First-principles data

Electrons in SrTe2 (I4/mcm) was studied in HSE06 with spin–orbit coupling, where its Seebeck coefficient at 600 K (doping 1e+18 per cm³) equals -707 μV/K, its Seebeck coefficient at 600 K (doping 1e+19 per cm³) equals -511 μV/K, its Seebeck coefficient at 600 K (doping 1e+20 per cm³) equals -317 μV/K and its Seebeck coefficient at 600 K (doping 1e+21 per cm³) equals -148 μV/K.

Within r2SCAN, cubic MgO2 (remark: The zero-point shift is larger than 1.5 eV, far beyond any that we have tested, so it's doubtful) is found to have a rms displacement along one axis (O, 0 K) of 5.3 pm, a rms displacement along one axis (O, 300 K) of 7.0 pm, a rms displacement along one axis (Mg, 0 K) of 4.8 pm and a rms displacement along one axis (Mg, 300 K) of 6.8 pm.